According to PBE0-D3(BJ), the gas-phase reaction SbMe2(SMe) → SbMe2 + SMe has a d_reactant(Sb-S), leaving ligand of 2.423 Å, a sum of Wiberg-Mayer bond orders to the leaving ligand of 0.93, a relaxed force constant (1/compliance constant) of the scissile bond of 181 N/m, a Bader charge of the leaving ligand in the reactant of -0.42 e and a vertical electronic dissociation energy (unrelaxed fragments) of 260 kJ mol⁻¹.